Computed values

Within EAM (force field), Ni₄Cu₃ intermetallic (I4/mmm, tetragonal) ((001) biaxial strain, ε = +1.5%) is found to have a strain energy of 2.382 meV/atom and an avg. in-plane stress (+ = tension) of 2.111 GPa.

SrPbBi4O8 (Cm) (on the lattice of BaSrBi4O8) was studied in RS-DDH, where its calculated direct gap Eg,dir equals 3.630 eV.

Within rev-vdW-DF2, ZrTi₂SeTe₅ (P3m1, trigonal) (in the unit cell of Hf₂ZrSeTe₅) is found to have a DOS within ~0.2 eV of EF of 0.507 states/eV per atom.

Within PET-OMat-S (machine-learned potential), Ag2AuGa4 (C2/m) (remark: without LO-TO splitting) is found to have a maximum zone-center phonon frequency (no LO-TO splitting) of 190 cm^-1.